Calculated properties

FeGeSbO6 [P-31c] | r²SCAN+U shifted to the HSE06 gap | index of refraction at 589 nm for light polarized perpendicular to the c-axis: 2.14 | index of refraction along c at a wavelength of 589 nm: 2.12
CuMgCoF6 [C2/c] | r²SCAN+U shifted to the HSE06 gap | RI (λ = 589 nm, ⊥ ab plane): 1.51 | refractive index for 589 nm light polarised parallel to the b-axis: 1.51 | index of refraction for a-polarized light (589 nm): 1.53
barium calcium protactinium oxide (BaCaPa2O7) [I-4m2] | r²SCAN shifted to the HSE06 gap | index of refraction at 589 nm for light polarized perpendicular to the c-axis: 1.92 | index of refraction along c at a wavelength of 589 nm: 1.96
Cr2Ti5O13 [P-1] | r²SCAN+U shifted to the HSE06 gap | index of refraction at 20° to the b-axis for a wavelength of 589 nm: 2.40 | refractive index n for 589 nm light polarised at 42° to the c axis: 2.48 | refractive index n for 589 nm light polarised at 48° to the c axis: 2.56